DFT results

Q: What does LC-ωPBE-D3(BJ)/SMD//B3LYP-D4 give for the aqueous cleavage of the In-O bond of In(OH)2(H2O)-OIn(OH)2(H2O) (a cluster model of In2O3) by two HF (3 further explicit waters, etchant at 1 mol/L, its parts already together, a path on which the metal first binds the new group) (remark: this method missed its lab check; includes the metal's uptake of water; the metal may hold too few waters; forms with a further bridge, which can be much lower, were left out)?
A: The Gibbs energy of the reactant complex relative to the separated reactants (25 °C) is -77.3 kJ/mol, the Gibbs energy of the first transition state relative to the separated reactants (In-F forms and H transfer, 25 °C) is -57.3 kJ/mol, the Gibbs energy of the intermediate relative to the separated reactants (with the bond whole and a new group other than water on the metal, 25 °C) is -104.6 kJ/mol, the Gibbs energy of the second transition state relative to the separated reactants (In-O breaks, 25 °C) is -66.7 kJ/mol and the Gibbs energy of the product complex relative to the separated reactants (25 °C) is -84.3 kJ/mol.